Calculated properties

With DFT-PBE, we obtain for Sc4AlGaN6 [Cmmm] (remark: doubtful: it includes the strain energy of another functional's geometry) a formation enthalpy of -1.39 eV/atom. Calculations on Sr4Hf2ZrSnO12 [P2/m] with DFT-PBE (remark: doubtful: it includes the strain energy of another functional's geometry) yield a formation enthalpy of -3.04 eV/atom.